| Crystal | Space group | Case | Functional | Remark | Result |
|---|---|---|---|---|---|
| rhombohedral LaYS2 | R-3m | neutral lanthanum vacancy (V_{La}), periodic cell with 28 atoms | DFT (r2SCAN) | - | density of states within about 0.4 eV of the Fermi level 0.418 states/eV per atom |
| hexagonal Ca2RhZn3 | P63/mmc | - | DFT (r2SCAN) | - | density of states within about 0.4 eV of the Fermi level 0.485 states/eV per atom |
| rhombohedral BiRhF6 | R-3 | platinum atom occupying a rhodium lattice site (Pt_{Rh}), 1-in-4 replacement | DFT (r2SCAN) | - | lattice constant c 15.10 Å; mean distance from the doped site to its 6 nearest neighbours 2.062 Å; change in volume per atom 0.860 % |
| trigonal Ti4CP2N (11-20) surface | P-3m1 | 6.3 Å slab | DFT (LDA) | doubtful: it includes the strain energy of another functional's geometry | surface energy 2.66 J/m2 |
| θ-TaN | P-6m2 | - | PET-MAD-S 1.6 (machine-learned potential) | - | elastic constant C44 203.2 GPa; Poisson's ratio (Hill average) 0.168; longitudinal speed of sound in a polycrystal 6.059 km/s; transverse speed of sound in a polycrystal 3.827 km/s; elastic Debye temperature 568.2 K |
| rhombohedral InAl5As6 | R3 | neutral arsenic vacancy (V_{As}) (site 3 of 4), periodic cell with 24 atoms | DFT-PBEsol | doubtful | net spin moment of the cell 0.317 μB; largest spin moment on one atom 0.020 μB |
| orthorhombic ordered In0.75Ga0.25As0.5Sb0.125P0.375 | Fmm2 | - | CAM-B3LYP | - | calculated band gap 3.04 eV |
| ZrPdSb | Pnma | neutral Zr-on-Pd antisite, 24-atom cell | OFR2 | - | density of states within about 0.4 eV of the Fermi level 0.577 states/eV per atom |
| trigonal RbNaHgF6 (11-20) surface | P312 | 8.8 Å slab | DFT-PBEsol | - | surface energy 0.23 J/m2 |
| tetragonal CaCoMnGe2 (1 0 0) surface | I-4m2 | 7.9 Å slab | WC | - | net moment 0.61 μB/atom |
| monoclinic Hf4Pt3Au | Pm | nickel atom occupying a gold lattice site (Ni_{Au}), 1-in-4 replacement | hybrid DFT (HSE06) | - | density of states within about 0.4 eV of the Fermi level 0.490 states/eV per atom |
| monoclinic Cr2TiO4 | C2/c | gallium atom occupying a titanium lattice site (Ga_{Ti}), 1-in-4 replacement | DFT (r2SCAN) | doubtful | net spin moment of the cell 0.000 μB; largest spin moment on one atom 3.099 μB |